Crystal & Space group & Case & Method & Remark & Result \\
\hline
hexagonal Pd$_6$BaSi$_4$ & P-6m2 & neutral Si-on-Pd antisite ($\mathrm{Si_{Pd}}$) (11-fold site), 33-atom cell, from the pure elements & r2SCAN+SOC & doubtful: it includes the strain energy of another functional's geometry & defect formation energy 2.30 eV \\
CoGe2 & I4/mcm & (101) surface, 9.4 Å film & PBEsol & - & DOS near E$_F$ (about ±0.2 eV) 0.626 states/eV per atom \\
rhombohedral Mn$_3$Y$_3$S$_8$ & R-3m & neutral Y-site vacancy ($\mathrm{V_{Y}}$), 28-atom cell & PBEsol+DMFT & not the ground state & largest lasting magnetic moment of any d shell in the paramagnetic regime 4.392 μB; maximum instantaneous local moment of a d shell 4.456 μB \\
Hf3N & R-3c & (10-10) surface, 8.0 Å film & PET-OMAD-S (machine-learned potential) & - & surface energy γ 2.23 J/m2 \\
monoclinic GaAl$_2$In$_3$P$_6$ & Cm & - & evGW@r2SCAN & - & computed band-gap energy 2.02 eV \\
monoclinic NiZnMg$_2$O$_4$ & Pm & - & r²SCAN & - & net magnetization 0.25 μ_B/atom \\
hexagonal ZnMgSr & P-6m2 & Cd at the Zn position ($\mathrm{Cd_{Zn}}$), 1 in 12 & HSE06 & - & DOS near E$_F$ (about ±0.4 eV) 0.639 states/eV per atom \\
rock salt tantalum(IV) carbide & - & neutral O interstitial ($\mathrm{O_{i}}$), 32-atom cell, C-rich & PBEsol & doubtful & defect formation energy 2.19 eV \\
CaMnIn4Se8 & R3m & - & rMS-RPBEl & - & DOS near E$_F$ (about ±0.4 eV) 0.129 states/eV per atom; spin polarization P close to the Fermi level 81.30 %; largest single-site spin moment (m$_{max}$) 4.304 μB \\
Cs3Rb2CuSb2 & R-3m & (11-20) surface, 12.5 Å film & r²SCAN & - & CBM depth below vacuum 1.54 eV \\
LaRh2Si2N & I4/mmm & (100) surface, 4.0 Å film & r²SCAN & - & DOS near E$_F$ (about ±0.2 eV) 0.511 states/eV per atom \\
rhombohedral Zr$_6$CO & R32 & neutral C self-interstitial ($\mathrm{C_{i}}$), 32-atom cell & GAM & - & DOS near E$_F$ (about ±0.4 eV) 0.788 states/eV per atom \\
orthorhombic AlInAsSb (100) & Pmn2$_1$ & 19.5 Å film & rSCAN & - & E$_{vac}$ − E$_{VBM}$ 5.14 eV \\
Al$_{12}$Cr & - & slab model of the (001) surface, about 8 Å thick, with Zn for the outermost Al & r²SCAN & - & work function Φ 4.22 eV \\
trigonal InAl$_5$Sb$_6$ & P31m & - & PET-OMAD-S+D3(BJ) (machine-learned potential) & - & Hill-averaged shear modulus G$_H$ 25.05 GPa; Hill-averaged Young's modulus 65.13 GPa; alloy formation enthalpy from the P63mc parent compounds InSb and AlSb 0.943 meV atom⁻¹; ν (Hill average) 0.300; empirically predicted hardness H$_V$ 3.783 GPa; longitudinal sound speed in the polycrystalline material 4.324 km s⁻¹ \\
monoclinic Pt$_3$SnS$_4$Se$_4$ & Cm & neutral Pt-site vacancy ($\mathrm{V_{Pt}}$) (next to 3 S and 3 Se), 36-atom cell & HSEsol & doubtful: the cell, or its vacuum, may be too small for this result & computed largest energy gap near the Fermi level 0.533 eV; computed ε(lowest unoccupied) − ε(highest occupied) 0.533 eV \\
orthorhombic In$_5$HfLu$_2$ & Cmmm & - & r²SCAN & - & Hf–neighbour distance averaged over the 12 closest atoms 3.198 Å \\
InAuZr & - & slab model of the (10-10) surface, about 12 Å thick (on the ordered crystal's own axes) & PBEsol & - & DOS near E$_F$ (about ±0.2 eV) 0.824 states/eV per atom \\
Y8As3PS3 & R-3m & neutral P interstitial, 30-atom cell & LDA & - & DOS near E$_F$ (about ±0.4 eV) 0.332 states/eV per atom \\
tetragonal Ru$_2$MoNb$_3$ (110) & P4/mmm & 9.0 Å film & WC & doubtful: it includes the strain energy of another functional's geometry & surface energy γ 2.53 J/m2 \\
orthorhombic NiRuSi & Pnma & - & PBEsol & - & Debye temperature Θ$_D$ from the average sound velocity 496.1 K \\
monoclinic SnHf$_2$GeO$_8$ & P2/m & - & DD-RSH-CAM+SOC & - & computed largest energy gap near the Fermi level 5.181 eV; computed ε(lowest unoccupied) − ε(highest occupied) 5.181 eV \\
rhombohedral Bi$_6$AuPd & R-3 & neutral Au-site vacancy ($\mathrm{V_{Au}}$), 32-atom cell, from the pure elements & r²SCAN & - & defect formation energy 0.75 eV \\
SrPdNiSb2 & P4/nmm & (100) surface, 6.8 Å film & LDA & doubtful: it includes the strain energy of another functional's geometry & surface energy γ 1.07 J/m2 \\